DFT results

Task: estimate the HSE06 result for Ir in an interstitial position in 4H-carborundum (4H polytype, charge 0, spin 1/2, about C1 symmetry, nucleus: Si with 4 C at 1.77 to 1.89 Å, 1.77 Å from the atom with the most spin) (remark: the isotropic part lacks core polarization).
Answer: A_iso(²⁹Si) -21.8 MHz and silicon-29 dipolar hyperfine coupling constant (A∥ − A_iso)/2 -2.91 MHz

Q: What does r²SCAN on HSE06 geometries give for a substitutional Bi impurity adjacent to a substitutional S impurity in diamond cubic elemental silicon (Fd-3m) (charge 0, spin 1/2, about Cs symmetry, nucleus: Si with 4 Si at 2.35 to 2.37 Å, 3.73 Å from the atom with the most spin, mean of 2 alike) (remark: probably depends on the cell's size; the isotropic part lacks core polarization)?
A: The A_iso(²⁹Si) is -18.8 MHz and the silicon-29 dipolar hyperfine coupling constant (A∥ − A_iso)/2 is -1.01 MHz.

Q: What does r²SCAN on HSE06 geometries give for Si-site Al adjacent to Si-site P in hafnon (hafnium(IV) silicate) (charge +1, spin 1/2, about Cs symmetry, nucleus: Si with 4 O at 1.63 Å, 3.31 Å from the atom with the most spin) (remark: the isotropic part lacks core polarization)?
A: The A_iso(²⁹Si) is 3.02 MHz and the silicon-29 dipolar hyperfine coupling constant (A∥ − A_iso)/2 is -0.27 MHz.

Task: estimate the DD-PBE0 on HSE06 geometries result for Si-site C adjacent to Si-site Hf in quartz (silicon(IV) oxide) (P3221) (charge +1, spin 1/2, about C1 symmetry, nucleus: Si with 4 O at 1.61 to 1.62 Å, 3.94 Å from the atom with the most spin) (remark: the isotropic part lacks core polarization).
Answer: A_iso(²⁹Si) 0.94 MHz and silicon-29 dipolar hyperfine coupling constant (A∥ − A_iso)/2 -0.24 MHz

Q: What does DD-PBE0 on HSE06 geometries give for Si-site C adjacent to Si-site Hf in beta-trisilicon tetranitride (charge -1, spin 1/2, about Cs symmetry, nucleus: Si with 4 N at 1.73 to 1.74 Å, 2.65 Å from the atom with the most spin, mean of 2 alike) (remark: the isotropic part lacks core polarization)?
A: The A_iso(²⁹Si) is -28.8 MHz and the silicon-29 dipolar hyperfine coupling constant (A∥ − A_iso)/2 is -1.91 MHz.